First-principles data

1. (Be, Ge)-codoped w-GaN with Be on 4.17% and Ge on 4.17% of cation sites, 0 GPa, Ga₄₄Be₂Ge₂N₄₈ quasirandom supercell, single configuration: r2SCAN+rVV10 density 6.062 g/cm³, effective polar phonon frequency (perpendicular to c) 559 cm-1, effective polar phonon frequency (along c) 536 cm-1